Computed values

Calculations on a C atom (bonded to O and 2 C; one of 2 alike) of intact adsorbed acetylacetone (enol) on bare Cu<sub>2</sub>O (111) substrate (θ = 0.81 nm⁻²) with r2SCAN ΔSCF on r2SCAN+rVV10 geometries (remark: not checked against measurements; another termination may be more stable; the surface is metastable, as it has a lower form; includes a rearrangement of the slab) yield an initial-state part of the C 1s shift (relative to C bonded to O and 2 C in gaseous Hacac, C-O 1.25 Å, C-C 1.43 to 1.50 Å) of 1.49 eV.

With r2SCAN meta-GGA, we obtain for Ba on Hf's site next to F on O's site in monoclinic HfO2 in P21/c (on the O site with 3 Hf neighbours at a mean 2.08 Å, net spin 0 μB at charge +1 and 1 μB at charge 0) (remark: one charge is never the lowest (negative U); such values missed their lab check) an effective phonon energy ħΩ in charge state +1, along the +1/0 configuration coordinate of 39 meV, a ΔE<sub>rel</sub> at q = 0, initial geometry q = +1 of 3.70 eV, a HR factor, q = 0, starting at the q = +1 geometry of 130 and an effective phonon energy ħΩ in charge state 0, along the +1/0 configuration coordinate of 26 meV.

With r2SCAN+rVV10, we obtain for the band of the O-H stretch of hydrogen-bonded OH bonded to Si (one mode per cell) at the reacting site after the step Hf-O-H* + TiCl4 → Hf-O-TiCl3* + HCl (earlier: HfCl4 binds at O-H and loses Cl as HCl, then H2O replaces the grafted group's Cl with OH, releasing HCl (three times)) on low-cristobalite SiO<sub>2</sub>(101) (single-silanol coverage: 4.9 nm⁻²) (A<sub>cell</sub> = 1.6 nm²) (remark: such values missed their lab check in r2SCAN+rVV10; the product may have lower forms) a vibrational frequency in the harmonic approximation of 3528 cm^-1 and a harmonic frequency ω of the deuterated analog (D for H) of 2573 cm^-1.

Calculations on a neutral Sb atom on Si's site in Si(001)-2×1 whose top layer is P, clean (lateral cell size 2.36 nm²) with r2SCAN+rVV10 (remark: a carrier lies partly on the slab's underside) yield a Hirshfeld charge of the Sb atom (in the second atomic layer) of 0.17 e, a Hirshfeld charge of the Sb atom (in the third atomic layer (between the dimer rows)) of 0.14 e and a Hirshfeld charge of the Sb atom (in the fourth atomic layer (under a dimer row)) of 0.13 e.

With r2SCAN+rVV10, we obtain for a surface Si atom (bonded to H and 2 Si, and to S of the adsorbate; 0.3 Å above the adsorbate-free surface's top heavy atom) beside adsorbed atomic S on (111) face of silicon whose topmost atoms each carry a single hydrogen atom (θ = 0.87 nm⁻²) (remark: at best metastable, as a reacted form is lower; a bond of the surface opens) an internuclear distance of the silicon-hydrogen bond of 1.49 Å, a bond distance R(Si–Si) of 2.32 Å and a length of the Si-S bond to the adsorbed species of 2.10 Å.

With HSE06 hybrid DFT, we obtain for a defect pair of a F substitutional on C and a C vacancy (FC–VC) in 4H-silicon carbide (hexagonal and quasi-cubic C sites, net spin 1 μB at charge +2 and 0 μB at charge +1, metastable configuration at charge +2) (remark: it has rearranged away from the named sites; from an extrapolated curve; such barriers missed their lab check, and real ones can be far lower) a height of the crossing point above the initial-state minimum in the configuration coordinate diagram, hole capture at q = +1 of 0.00 eV.

Calculations on Si on B's site next to a vacancy of N in BN in F-43m (charge 0, spin 1, about C3v symmetry, nucleus: Si with 3 N at 1.85 Å and 3 B at 2.18 Å, part of the defect and with the most spin) with DD-PBE0 on HSE06 geometries (remark: the isotropic part lacks core polarization) yield a ²⁹Si isotropic hyperfine coupling constant of 55.2 MHz and a b(²⁹Si) (A∥ = a + 2b) of 13.0 MHz.

With r2SCAN meta-GGA, we obtain for Sn on In's site next to a vacancy of P in zinc-blende InP in F-43m (in its lowest form at each charge) a lowest eigenvalue of the elastic dipole tensor in charge state 0 (positive for lattice expansion) of -13.1 eV, an intermediate eigenvalue of the elastic dipole tensor in charge state 0 (positive for lattice expansion) of -6.2 eV and a largest eigenvalue of the defect force-dipole tensor at charge 0 (positive when the defect expands the lattice) of 1.3 eV.